When Sc₂Mg₃Hf₂ (#65) is calculated with r2SCAN, the absorption cross section per unit volume of a small sphere in water from 400 to 700 nm is 16 μm²/μm³ and the absorption cross section per unit volume of a small sphere in water from 700 to 1350 nm is 3.3 μm²/μm³. When Pd5CuAs (P4/mmm) is calculated with r2SCAN, the n(As 4p) per atom summed over filled states is 3.3 and the occupied As 4p band center relative to the Fermi level is -5.03 eV. When LiCo6P4 (P-6m2) is calculated with r2SCAN, the elastic constant C11 is 389 GPa, the elastic constant C12 is 120 GPa, the elastic constant C13 is 141 GPa, the elastic constant C33 is 311 GPa and the elastic constant C44 is 100 GPa. We ran r2SCAN on ordered Na₀.₅Li₀.₅O (#194) and found that its nearest-neighbour O–O distance is 1.51 angstrom, its nearest-neighbour Li–O distance is 2.04 angstrom and its nearest-neighbour Na–O distance is 2.36 angstrom. When Pd₈AuGa₂ (#71) is calculated with r2SCAN, the DOS at the Fermi level is 0.40 per eV per atom. We ran r2SCAN+rVV10 on BaRhS₂ (#63) and found that its free-carrier plasma frequency is 2.06 eV, its square root of the mean-square Fermi velocity is 2.98 ×10⁵ m/s, its interconnect figure of merit ρλ is 39.6 ×10⁻¹⁶ Ω m², its ħω_p,min is 0.92 eV, its maximum plasma frequency is 3.23 eV and its electrical resistivity times electron mean free path (ρ·λ) for transport along the best axis is 18.7 ×10⁻¹⁶ Ω m². We ran r2SCAN on Sc₃P (#63) and found that its E_form is -0.89 eV per atom. We ran r2SCAN on Yb₆NpO₁₂ (#148) and found that its total magnetic moment per atom is 0.37 μB/atom.